Computed values

Mg-Zr compound Mg5Zr4 [I4/mmm, #139] by HSEsol → volume 22 Å³ per atom
cadmium zinc telluride CdZnTe2 [I-42d, #122] by DFT (PBEsol) → volume 31 Å³ per atom
tungsten dioxydifluoride [Cc, #9] by rev-vdW-DF2 → volume 13 Å³ per atom
V-Ru compound VRu5 [P1, #1] by MACE-MPA-0 (machine-learned potential) → volume 14 Å³ per atom